Simulation summary

| Compound | Case | Functional | Remark | Transition-state Ru–O distance (reacting atoms) [angstrom] | Transition-state Ru–C distance (reacting atoms) [angstrom] |
|---|---|---|---|---|---|
| methylated amorphous SiO2 with 2.8 × 10¹⁴ Si-CH3/cm² and 1.4 × 10¹⁴ OH/cm² (SiOCH model) | reaction [CH3O3S]* + Ru(tmm)(CO)3 → [CH3O3S]Ru(tmm)(CO)2* + CO (Ru(tmm)(CO)3 = tricarbonyl(trimethylenemethane)ruthenium) at a full inhibitor layer of methanesulfonic acid (bound by MeSO3H + OH* → CH3SO3* + H2O; 0.7 per nm²), 1.45 nm² supercell | r2SCAN+rVV10 | an unconfirmed saddle; one patch of a glass that a learned potential made; the slab may have a lower form | 2.81 | 2.83 |